Computed values

BaSrGa4O8 (Imm2); DFT-r2SCAN; average on-site force constant of Ba 70 N/m; average on-site force constant of Sr 124 N/m; average on-site force constant of Ga 386 N/m; average on-site force constant of O 229 N/m